Computed values

Compound  Symmetry  Functional  Result
NbVO4H  Cc  r²SCAN+rVV10  maximum on-site magnetic moment 1.90 μ_B; saturation magnetization 0.50 T; energy of the lowest non-ferromagnetic order relative to the ferromagnetic state 14 meV per magnetic atom
CoFeZr  Imma  r2SCAN  maximum on-site magnetic moment 2.56 μ_B; saturation magnetization 0.75 T; abs((N_↑ − N_↓)/(N_↑ + N_↓)) at E_F 14 %; energy of the lowest non-ferromagnetic order relative to the ferromagnetic state 24 meV per magnetic atom